Simulation summary

Calculations on Ba<sub>2</sub>LuSbO<sub>6</sub> (space group Fm-3m) with DFT-r2SCAN yield an average volume per atom of 14.6 Å³ per atom.
Calculations on scandium orthotantalate (space group Cmmm) with DFT-r2SCAN yield an average volume per atom of 11.9 Å³ per atom.